Calculated properties

We ran r²SCAN+rVV10 on Ba2Rh2GeSi [P4mm] and found that its volume dependence of the magnetic moment, ∂ln m/∂ln V is -2.05 and its bulk modulus −V(∂P/∂V) is 26.4 GPa.